Calculated properties

Calculations on orthorhombic MnFePt6Ni (Fmm2) with HSE06 hybrid DFT (remark: doubtful: it includes the strain energy of another functional's geometry) yield an alloy formation enthalpy from the Fmmm parent compounds Mn2Pt6Ni and Fe2Pt6Ni of -3.568 meV atom⁻¹.